First-principles data

Within DFT (PBEsol), Cu₂CoCrO₄ (space group C2/m) is found to have a net magnetic moment of 0.00 μB per atom.